With DFT (PBEsol), we obtain for the (010) InWO4 surface [Cmmm] (slab thickness = 3.5 Å) a density of states within about 0.2 eV of the Fermi energy of 0.519 states/eV per atom.